Calculated properties

## LaMn3Cr4O12 (Im-3, #204), (110) slab, terminated by 2 O, with O beneath and, on the other side, terminated by 2 O, with Mn2Cr2O2 beneath
r2SCAN+U results
average surface energy: 1.72 J/m^2
occupied surface-state energy relative to the VBM: 0.49 eV
depth of empty surface states below the conduction band minimum: 0.75 eV
isotropic part of the mean tensile surface stress: 1.6 N/m

## L12 hafnium trialuminide, (110) slab, terminated by a half-occupied layer of HfAl, with 2 Al beneath
r2SCAN meta-GGA results
outward relaxation of surface Hf atoms relative to the slab center: -0.18 Å
outward relaxation of surface Al atoms relative to the slab center: 0.03 Å

## antifluorite potassium telluride, self-trapped hole polaron
r2SCAN+rVV10 results
trapping energy E_trap: 0.30 eV
trap level above the valence band edge: 0.71 eV
lattice distortion energy: 0.41 eV
activation energy for hopping: 0.06 eV

## potassium hexafluorogermanate (K2GeF6) (P-3m1, #164), Ga replacing Ge (Ga_Ge)
r2SCAN with HSE06 band edges results
remark: further charges may be stable
unpaired electron number in the q = 0 state: 1
unpaired electron number in the q = -1 state: 0.00

## ZrMn6Ge6 (P6/mmm, #191), (0001) slab, terminated by a half-occupied layer of Ge, with Ge beneath
r2SCAN meta-GGA results
E_vac − E_F: 5.06 eV

## Lu6Ge4O17 (P2/c, #13), O monovacancy (V_O), site 2e at 0 0.53 0.25, in the growth that favours it most
r2SCAN with HSE06 band edges results
remark: further charges may be stable
defect formation energy at mid-gap: 0.36 eV

## Ba3Sr4O7 (Immm, #71), self-trapped hole polaron
r2SCAN meta-GGA results
trapping energy E_trap: 0.36 eV
trap level above the valence band edge: 1.01 eV
lattice distortion energy: 0.65 eV

## monoclinic gallium oxide, C–Al defect pair (C_O–Al_Ga)
HSE06 hybrid DFT results
remark: Al_Ga–C_O(+4) has rearranged away from the named sites; Al_Ga–C_O(+2) has rearranged away from the named sites; the host may rearrange around Al_Ga–C_O(+2)
(4+/2+) transition level above the valence band: 2.31 eV
(4+/2+) transition level below the conduction band: 1.87 eV

## ordered MgSn0.5Si0.5P2 (I-4, #82), Si monovacancy (V_Si)
r2SCAN with HSE06 band edges results
(2+/+) double donor level above the valence band: 0.46 eV
(2+/+) double donor level below the conduction band: 1.88 eV
(+/0) donor level above the valence band: 0.70 eV
(+/0) donor level below the conduction band: 1.64 eV
(0/2-) transition level above the valence band: 1.92 eV
(0/2-) transition level below the conduction band: 0.43 eV

## CaV0.5Sc1.5O4 (P21/c), random alloy
HSE06 hybrid DFT results
calculated bandgap: 3.04 eV

## alpha-strontium metasilicate, H interstitial defect (H_i), in the growth that favours it most
r2SCAN with HSE06 band edges results
formation energy (charge +1, Fermi level at VBM): -2.07 eV
formation energy (charge 0, Fermi level at VBM): 2.92 eV
formation energy (charge -1, Fermi level at VBM): 6.45 eV

## half-Heusler ErAuSn, (311) slab, terminated by a half-occupied layer of Au, with Sn beneath, from the bulk band edges
HSE06 hybrid DFT results
remark: 4f levels left out
valence band maximum below the vacuum level: 3.98 eV